the BaCO3 (11-20) surface in R3m (film 5.4 angstroms in thickness) was studied in HSE06@PBE, where its ionization potential (IP) equals 6.69 eV.
Within PBE, the Bi2O2Se (1 0 0) surface in I4/mmm (film 3.9 angstroms in thickness) is found to have a conduction band minimum below the vacuum level of 3.75 eV.
La2TaNbO8 in P2 was studied in PBEsol, where its calculated maximum bandgap in the neighbourhood of the Fermi energy equals 3.480 eV and its calculated energy of the lowest unoccupied state relative to the highest occupied state equals 3.480 eV.
Within PBEsol, a slab cut parallel to the (110) plane of InAs (~11 Å thick, outermost As replaced by P) is found to have a conduction band minimum below the vacuum level of 4.37 eV.
Within PBEsol, the Sc3InN4 (0 1 0) surface in C2/m (film 8.0 angstroms in thickness) is found to have a mean nearest-neighbour (NN) spacing of 2.137 Å, a slab thickness between the outermost nuclei of 6.384 Å and a min. internuclear distance of 2.038 Å.
Within PBEsol, Sb incorporated on the Sn sublattice (site 1 of 5) in SnC in P3m1 (site fraction 1/15) is found to have a unit-cell edge length a of 3.567 Å, a c-axis lattice parameter of 14.54 Å, an average of the 4 shortest interatomic distances from the doping site of 2.163 Å and a relative change in volume per atom of 0.665 %.
the LaNi2P2 (1 0 0) surface in I4/mmm (film 7.9 angstroms in thickness) was studied in r2SCAN, where its vacuum work function equals 3.83 eV.
Zr2CN in P4/mmm was studied in r2SCAN, where its transverse wave speed cT in a polycrystalline solid equals 5.183 km s⁻¹ and its Debye temperature from elastic constants equals 733.1 K.